Computed values

| Crystal | System | Functional | Remark | Result |
|---|---|---|---|---|
| bare Ru(0001) | bis(2,4-dimethylpentadienyl)ruthenium adsorbed on a full inhibitor layer of aniline (bound by aniline → C6H6N* + ½ H2; 1.9 per nm²), 1.57 nm² cell | transition-state theory on r²SCAN+rVV10 | not checked against measurements; with estimated vibrations | Ea(molecular desorption, 250 °C) in the Arrhenius rate law 1.00 eV; log10(A_des / s⁻¹) for molecular desorption at 250 °C 18.9; decadic logarithm of the molecular desorption rate constant in s⁻¹ at 150 °C 7.0; decadic logarithm of the molecular desorption rate constant in s⁻¹ at 250 °C 9.3; decadic logarithm of the molecular desorption rate constant in s⁻¹ at 350 °C 10.8 |
| amorphous Al2O3 surface with an OH density of 7.2 nm⁻² | Mo(CO)6 adsorbed on a full inhibitor layer of (dimethylamino)trimethylsilane (bound by SiMe3(NMe2) + H* → SiC3H9* + C2H7N; 2.7 per nm²), 1.11 nm² cell | transition-state theory on HSE06-D3(BJ)//r²SCAN+rVV10 | not checked against measurements; one patch of a glass that a learned potential made; the slab has a lower form; with estimated vibrations | Ea(molecular desorption, 250 °C) in the Arrhenius rate law 0.60 eV; decadic logarithm of the molecular desorption rate constant in s⁻¹ at 150 °C 9.3; decadic logarithm of the molecular desorption rate constant in s⁻¹ at 250 °C 10.7; decadic logarithm of the molecular desorption rate constant in s⁻¹ at 350 °C 11.6 |